{"compound": "NbMnP (niobium manganese phosphide)", "space_group": "Pnma, #62", "method": "r²SCAN", "magnetization M [μ_B/atom]": 0.00}
{"compound": "Li2SiO3 (lithium metasilicate)", "space_group": "Cmc21, #36", "method": "the RPA on formation and cohesion (on r²SCAN's orbitals)", "RPA cohesive energy [eV atom⁻¹]": 5.24, "RPA formation energy [eV atom⁻¹]": -2.79, "experiment": "formation enthalpy -1648.5 kJ/mol (298 K)"}
{"compound": "FeGaAl", "space_group": "Pmmm", "method": "r²SCAN+DMFT at 600 K with a fixed double counting", "proportion of states on the magnetic ions at the poorer edge of the DMFT band gap, defined as 0 if the gap is absent or set by a broad band [%]": 0.00}
{"compound": "Mn2Fe intermetallic", "space_group": "I4/mmm, #139", "method": "r²SCAN", "K_0 [GPa]": 98}
{"compound": "CaGeTe2", "space_group": "R-3m, #166", "system": "light: 638, lifetime: 1, gap: HSE06, bands: semilocal", "method": "HSE06, with r²SCAN's spin-orbit correction", "theoretical absorber band gap in the cell [eV]": 1.86}
{"compound": "L12 CoNi3", "method": "PBEsol+DMFT at 600 K with a fixed double counting", "proportion of states on the magnetic ions at the poorer edge of the DMFT band gap, defined as 0 if the gap is absent or set by a broad band [%]": 0.00, "site-averaged persistent magnetic moment μ_Co in DMFT [Bohr magnetons]": 1.33}
{"compound": "Lu2BeSi (lutetium beryllium silicide)", "space_group": "P21/m, #11", "method": "r²SCAN", "theoretical band gap [eV]": 0.00}
{"compound": "NiCoS4", "space_group": "P21/c", "method": "r²SCAN", "site magnetic moment (max.) [Bohr magnetons]": 1.27, "magnetic polarization J [T]": 0.13, "abs(P(E_F)) [%]": 100, "energy change from FM to the most stable non-FM ordering [meV per magnetic atom]": -24}